Calculated properties

| Compound | Symmetry | System | Theory | Remark | Result |
|---|---|---|---|---|---|
| PtSr2H4 | I4/mmm | V_{H} (q = 0) center (1-fold site), 35-atom supercell, referenced to the pure elements | BEEF-vdW | doubtful: it includes the strain energy of another functional's geometry | E_form 1.4 eV |
| MnK2I2Cl4 | I4/mmm | - | PET-OMat-S (machine-learned potential) | doubtful: the cell and its end members may not have kept one structure | energy relative to the composition-weighted average of K2MnCl6 and K2MnI6 in their Fm-3m forms 10.58 meV atom⁻¹ |
| MoAg2Br6 | R-3 | freestanding sheet, layer count 1 | hybrid DFT (HSE06) | - | total magnetic moment per atom 0.2 μ_B/atom |
| LiCsI2 | P4/nmm | V_{I} (q = 0) center (6-fold site), 64-atom supercell, referenced to the pure elements | MACE-MPA-0 (machine-learned potential) | - | E_form 2.7 eV |
| Hg2MgTe3(010) surface | Imm2 | film 13.8 angstroms in thickness | DFT-LDA | - | ionization energy 5.5 eV |
| HgCd5SbSe5 | R3 | far configuration | r2SCAN+D3(BJ)-ATM | - | pair interaction energy E_int (negative values indicate attraction) -0.031 eV |
| PdMg5 | P4/mmm | - | rMS-RPBEl | - | average DOS within approximately ±0.4 eV of the Fermi level 0.362 states/eV per atom |
| Ag3I2ClBr6 | C2/m | - | PET-OMAD-S (machine-learned potential) | - | G_VRH 4.85 GPa; aggregate Young's modulus Y (VRH) 13.49 GPa; maximum phonon frequency at Γ (simulation cell) 174.7 cm⁻¹; energy relative to the composition-weighted average of AgIBr2 and AgClBr2 in their C2/m forms 4.610 meV atom⁻¹; Poisson's ratio (Voigt–Reuss–Hill average) 0.390; longitudinal sound speed in the polycrystalline material 2.278 km/s |
| Ga2MgCa5 | Fmmm | V_{Ga} (q = 0) center, simulation box of 32 atoms | DFT (r2SCAN) | - | average DOS within approximately ±0.4 eV of the Fermi level 0.826 states/eV per atom |
| AlGa7P8 | Cm | Li_{i} (q = 0) center, 32-atom supercell, referenced to the pure elements | hybrid DFT (HSE06) | doubtful: it includes the strain energy of another functional's geometry | E_form 0.7 eV |
| HfRaO3 | Pm-3m | Sr_{Ra} center, substitution level 1/8 | hybrid DFT (HSE06) | doubtful: it includes the strain energy of another functional's geometry | substitutional energy -0.3 eV |
| MgZr2Pt2 | P4/mbm | neutral Zr vacancy, 30-atom cell | DFT (r2SCAN) | - | average outward displacement of the defect's nearest neighbors 0.006 Å; maximum atomic displacement in the host lattice 0.105 Å |
| Ga4V2Hf(101) surface | I4/mmm | film 8.0 angstroms in thickness | HSEsol | - | work function 4.7 eV |
| Hg3SSe2 | Cmc21 | Cl_{Se} center, 8.33% Cl-doped | AM05 | - | calculated occupied-unoccupied gap 0.000 eV |
| CrSi4P4 | P1 | S substituting for P (site 1 of 4), 1 in 16 | hybrid DFT (HSE06) | - | net spin magnetic moment per cell 7.001 Bohr magnetons; maximum site-projected spin moment 2.431 Bohr magnetons |
| Rb2AgRhCl6 | - | (10-10) film, about 12 Å thick (on the ordered crystal's own axes), with K for the outermost Rb | HISS | - | ionization energy 6.7 eV |